First-principles data

We ran a learned potential, on slabs that it relaxed and DFT didn't on CrF3 (R-3c, rhombohedral) and found that its Wulff-averaged surface energy from slabs optimized by a machine learning interatomic potential without DFT relaxation is 1.16 J/m², its relative area of the predominant {hkl} family on the equilibrium crystal shape (ECS), from MLIP-optimized slabs without DFT reoptimization is 45 %, its equilibrium morphology flatness from MLFF-optimised slabs without DFT re-optimisation is 1, its elongation of the equilibrium crystal shape from slabs relaxed with a machine-learned potential rather than DFT is 1.04 and its Wulff shape sphericity (MLIP-relaxed slabs, no DFT relaxation) is 0.92.

When Zr3Se (P42/n, tetragonal) (face: (0 0 1)) is calculated with a learned potential, on slabs that it relaxed and DFT didn't, the Wulff-averaged surface energy from slabs optimized by a machine learning interatomic potential without DFT relaxation is 1.75 J/m², the relative area of the predominant {hkl} family on the equilibrium crystal shape (ECS), from MLIP-optimized slabs without DFT reoptimization is 17 %, the equilibrium morphology flatness from MLFF-optimised slabs without DFT re-optimisation is 1.01, the elongation of the equilibrium crystal shape from slabs relaxed with a machine-learned potential rather than DFT is 1, the Wulff shape sphericity (MLIP-relaxed slabs, no DFT relaxation) is 0.98 and the Wulff area fraction of {001} from slabs relaxed with a machine-learned potential and not with DFT is 3.7 %.

We ran a learned potential, on slabs that it relaxed and DFT didn't on Ga2Si2O7 (P21/c) and found that its Wulff-averaged surface energy from slabs optimized by a machine learning interatomic potential without DFT relaxation is 1.16 J/m², its relative area of the predominant {hkl} family on the equilibrium crystal shape (ECS), from MLIP-optimized slabs without DFT reoptimization is 42 %, its equilibrium morphology flatness from MLFF-optimised slabs without DFT re-optimisation is 1.37, its elongation of the equilibrium crystal shape from slabs relaxed with a machine-learned potential rather than DFT is 1.05 and its Wulff shape sphericity (MLIP-relaxed slabs, no DFT relaxation) is 0.855.

When double perovskite LiBa2ReO6 (Fm-3m, cubic) is calculated with a learned potential, on slabs that it relaxed and DFT didn't, the Wulff-averaged surface energy from slabs optimized by a machine learning interatomic potential without DFT relaxation is 0.81 J/m², the relative area of the predominant {hkl} family on the equilibrium crystal shape (ECS), from MLIP-optimized slabs without DFT reoptimization is 50 %, the equilibrium morphology flatness from MLFF-optimised slabs without DFT re-optimisation is 1, the elongation of the equilibrium crystal shape from slabs relaxed with a machine-learned potential rather than DFT is 1 and the Wulff shape sphericity (MLIP-relaxed slabs, no DFT relaxation) is 0.92.

We ran a learned potential, on slabs that it relaxed and DFT didn't on Rb2Se5 (P212121) and found that its Wulff-averaged surface energy from slabs optimized by a machine learning interatomic potential without DFT relaxation is 0.24 J/m², its relative area of the predominant {hkl} family on the equilibrium crystal shape (ECS), from MLIP-optimized slabs without DFT reoptimization is 26 %, its equilibrium morphology flatness from MLFF-optimised slabs without DFT re-optimisation is 1.01, its elongation of the equilibrium crystal shape from slabs relaxed with a machine-learned potential rather than DFT is 1.03 and its Wulff shape sphericity (MLIP-relaxed slabs, no DFT relaxation) is 0.91.

When Nd4RuAl (F-43m, cubic) (face: (1 0 0)) is calculated with a learned potential, on slabs that it relaxed and DFT didn't, the Wulff-averaged surface energy from slabs optimized by a machine learning interatomic potential without DFT relaxation is 1.25 J/m², the relative area of the predominant {hkl} family on the equilibrium crystal shape (ECS), from MLIP-optimized slabs without DFT reoptimization is 44 %, the equilibrium morphology flatness from MLFF-optimised slabs without DFT re-optimisation is 1, the elongation of the equilibrium crystal shape from slabs relaxed with a machine-learned potential rather than DFT is 1, the Wulff shape sphericity (MLIP-relaxed slabs, no DFT relaxation) is 0.99 and the Wulff area fraction of {100} from slabs relaxed with a machine-learned potential and not with DFT is 6.4 %.

When PdTe5 (P2/m, monoclinic) is calculated with a learned potential, on slabs that it relaxed and DFT didn't, the Wulff-averaged surface energy from slabs optimized by a machine learning interatomic potential without DFT relaxation is 0.41 J/m², the relative area of the predominant {hkl} family on the equilibrium crystal shape (ECS), from MLIP-optimized slabs without DFT reoptimization is 31 %, the equilibrium morphology flatness from MLFF-optimised slabs without DFT re-optimisation is 1.292, the elongation of the equilibrium crystal shape from slabs relaxed with a machine-learned potential rather than DFT is 1.01 and the Wulff shape sphericity (MLIP-relaxed slabs, no DFT relaxation) is 0.92.

We ran a learned potential, on slabs that it relaxed and DFT didn't on La3BiO6 (I213, cubic) and found that its Wulff-averaged surface energy from slabs optimized by a machine learning interatomic potential without DFT relaxation is 0.88 J/m², its relative area of the predominant {hkl} family on the equilibrium crystal shape (ECS), from MLIP-optimized slabs without DFT reoptimization is 67 %, its equilibrium morphology flatness from MLFF-optimised slabs without DFT re-optimisation is 1, its elongation of the equilibrium crystal shape from slabs relaxed with a machine-learned potential rather than DFT is 1 and its Wulff shape sphericity (MLIP-relaxed slabs, no DFT relaxation) is 0.912.